low quartz (SiO<sub>2</sub>), Fe<sub>Si</sub>, charge -1, spin 5/2, about C2 symmetry, nucleus: O with 1 Si at 1.58 Å and 1 Fe at 1.84 Å, 1.84 Å from the atom with the most spin, mean of 2 alike | r²SCAN on HSE06 geometries (remark: in a test radical the isotropic part was over 25% off the all-electron value) | ¹⁷O isotropic hyperfine coupling constant: -18.2 MHz | ¹⁷O anisotropic HFCC A<sub>aniso</sub> (A∥ = A<sub>iso</sub> + 2A_aniso): -1.99 MHz
m-HfO<sub>2</sub>, Fe<sub>Hf</sub>, charge +1, spin 5/2, about C1 symmetry, nucleus: O with 1 Fe at 1.87 Å and 2 Hf at 2.09 to 2.10 Å, 1.87 Å from the atom with the most spin | DD-PBE0 on HSE06 geometries | ¹⁷O isotropic hyperfine coupling constant: -3.05 MHz | ¹⁷O anisotropic HFCC A<sub>aniso</sub> (A∥ = A<sub>iso</sub> + 2A_aniso): 3.71 MHz | ¹⁷O quadrupole coupling constant: -5.63 MHz | site spin magnetisation (Voronoi-cell integration): -0.005 electrons
sapphire (Al<sub>2</sub>O<sub>3</sub>), Fe<sub>Al</sub>, charge +1, spin 1, about C1 symmetry, nucleus: O with 1 Fe at 1.87 Å and 3 Al at 1.88 to 2.03 Å, 1.87 Å from the atom with the most spin, the higher in isotropic coupling's size of 2 such | DD-PBE0 on HSE06 geometries | ¹⁷O isotropic hyperfine coupling constant: -0.60 MHz | ¹⁷O anisotropic HFCC A<sub>aniso</sub> (A∥ = A<sub>iso</sub> + 2A_aniso): -5.26 MHz | ¹⁷O quadrupole coupling constant: -5.00 MHz | site spin magnetisation (Voronoi-cell integration): -0.011 electrons